Simulation summary

- Sc$_{3}$Y$_{5}$P$_{8}$ in R-3m: optPBE-vdW volume per atom 21.5 Å³/atom
- Fr4ZnP2 in R-3m, Si substituting for P, 1 in 8: r²SCAN+D4 theoretical largest eigenvalue gap in the neighborhood of the Fermi level 0.303 eV, theoretical energy separation between the highest filled and lowest empty states 0.000 eV
- Ir7In in Fm-3m, neutral Ir vacancy (next to 2 In and 10 Ir), 32-atom cell: LAK density of electronic states g(E) within roughly 0.4 eV on either side of the Fermi level 0.733 states/eV per atom
- AgCuMgI$_{4}$ in I-4: GFN1-xTB (tight binding) volume per atom 34.8 Å³/atom
- RhNb(0 0 1) slab in P2/m, 11.3 Å film: DFT-HSE06 (remark: doubtful: it includes the strain energy of another functional's geometry) E$_{surf}$ 2.19 J m⁻²
- Mo$_{3}$WZr$_{2}$ in R-3m: TM formation enthalpy -0.12 eV per atom
- Pd$_{6}$La$_{2}$P(0001) slab in R-3m, 17.0 Å film: DFT-PBEsol density of electronic states g(E) within roughly 0.2 eV on either side of the Fermi level 0.535 states/eV per atom
- Ni$_{7}$W$_{6}$(10-11) slab in R-3m, 12.1 Å film: DFT-r2SCAN electron work function 4.59 eV
- Co5IrPd6 in Cm, close pair: BEEF-vdW (remark: doubtful: it includes the strain energy of another functional's geometry) defect–defect interaction energy (negative if attractive) 0.089 eV
- AlCu$_{7}$ in Fm-3m: MS-B86bl density of electronic states g(E) within roughly 0.4 eV on either side of the Fermi level 0.293 states/eV per atom
- Co$_{3}$MnHf$_{2}$ in R-3m, iridium atom occupying a cobalt lattice site, 1 in 12: DFT-r2SCAN density of electronic states g(E) within roughly 0.4 eV on either side of the Fermi level 0.767 states/eV per atom, spin polarization near the Fermi level -30.32 %, net μ$_{spin}$ per cell 21.39 μB, largest single-site spin moment (m$_{max}$) 2.907 μB
- FeMnB$_{2}$ in I4$_{1}$md: DFT-PBEsol density of electronic states g(E) within roughly 0.4 eV on either side of the Fermi level 0.596 states/eV per atom, spin polarization near the Fermi level -13.98 %, largest single-site spin moment (m$_{max}$) 1.806 μB, alloy formation enthalpy from the I41/amd parent compounds MnB and FeB -6.094 meV atom⁻¹
- Ba3In2As4 in C2/m: DFT-PBEsol theoretical E$_{gap}$ 0.00 eV
- LuFrSe$_{2}$(11-20) slab in R-3m, 8.2 Å film: HSE12s theoretical E$_{gap}$ 2.72 eV
- ZrTaIr2 in P4/mmm: HSE12s theoretical E$_{gap}$ 0.00 eV
- tetragonal HfSrO$_{3}$ in I4/mcm, ruthenium atom occupying a strontium lattice site, 1 in 6: DFT-HSE06 unit cell dimension a 5.693 Å, c 8.236 Å, average distance from the impurity site to the 8 nearest atoms 2.631 Å, change in average atomic volume -1.511 %
- AuZr$_{4}$As(1 0 1) slab in P4/mcc, 4.2 Å film: DFT-HSE06 (remark: doubtful: it includes the strain energy of another functional's geometry) E$_{surf}$ 1.60 J m⁻²
- ZrNbMoIr in F-43m, Sn substituting for Nb, 12.5% Sn: DFT-PBEsol density of electronic states g(E) within roughly 0.4 eV on either side of the Fermi level 0.379 states/eV per atom
- CuSiO$_{3}$ in Pmma, lithium atom occupying a silicon lattice site, 12.5% Li: PBEsol+SOC (remark: not the ground state; doubtful: the moment doesn't fit the electron count, so bands are partly filled on this k-mesh) net μ$_{spin}$ per cell 6.285 μB, largest single-site spin moment (m$_{max}$) 0.618 μB, largest single-atom μ$_{orb}$ (magnitude) 0.066 μB
- BaCuSi in P213, neutral Si vacancy, 24-atom cell: DFT-PBEsol density of electronic states g(E) within roughly 0.4 eV on either side of the Fermi level 0.518 states/eV per atom
- Hg$_{3}$CdMgTe$_{5}$ in Cm, phosphorus atom occupying a tellurium lattice site (next to 3 Cd and 1 Hg), 1 in 15: DFT-PBEsol energy of substitution 1.20 eV
- FeCrNbTa(1 1 0) slab in P4mm, 8.6 Å film: DFT-r2SCAN magnetization M 0.50 μB per atom
- ScAgO$_{2}$ in C2/m: DFT (LDA) volume per atom 13.1 Å³/atom
- PbThRb$_{2}$S$_{4}$ in P2/m: DFT-HSE06 theoretical largest eigenvalue gap in the neighborhood of the Fermi level 2.618 eV, theoretical energy separation between the highest filled and lowest empty states 2.618 eV
- Co5Pt4 in I4/mmm, (100) surface, 7.8 Å film: DFT-r2SCAN density of electronic states g(E) within roughly 0.2 eV on either side of the Fermi level 0.776 states/eV per atom, spin polarization near the Fermi level -67.21 %, largest single-site spin moment (m$_{max}$) 2.222 μB
- V$_{2}$Sr$_{3}$O$_{8}$ in R-3m, tin atom occupying a vanadium lattice site, 12.5% Sn: DFT-PBEsol (remark: doubtful: the cell's symmetry or starting geometry may have kept it from a lower structure) largest single-site spin moment (m$_{max}$) 0.256 μB
- ReTl$_{2}$Cl$_{2}$Br$_{4}$(1 1 0) slab in C2/m, 11.5 Å film: optB86b-vdW (remark: not the ground state; doubtful: it includes the strain energy of another functional's geometry) E$_{surf}$ 0.17 J m⁻²
- Co$_{7}$Ti$_{4}$Ge$_{3}$Si$_{3}$ in R3m, copper atom occupying a cobalt lattice site (12-fold site), 1 in 14: DFT-r2SCAN density of electronic states g(E) within roughly 0.4 eV on either side of the Fermi level 0.683 states/eV per atom
- CoMn$_{2}$Cr(1 1 0) slab in P4/mmm, 4.0 Å film: PBEsol+SOC (remark: doubtful) magnetization M 1.09 μB per atom
- SrBaGe$_{2}$ in Pmc2$_{1}$, lanthanum atom occupying a barium lattice site, 1 in 8: DFT-PBEsol density of electronic states g(E) within roughly 0.4 eV on either side of the Fermi level 0.488 states/eV per atom
- AgAsO2 in C2: DFT-HSE06 theoretical E$_{gap}$ 3.62 eV
- Ta$_{2}$CN(1 1 0) slab in Cmc2$_{1}$, 4.1 Å film: HISS electron work function 2.90 eV